DFT results

| Formula | System | Theory | Trap level Et − Ev (1+/0) [eV] | Pressure coefficient of the (+1/0) transition level relative to the valence band maximum [meV/GPa] | Pressure coefficient of EC − ε(+1/0) [meV/GPa] |
|---|---|---|---|---|---|
| silicon | Mnᵢ-B_Si associate, in its lowest form at each charge | HSE | 0.77 | -23 | 5 |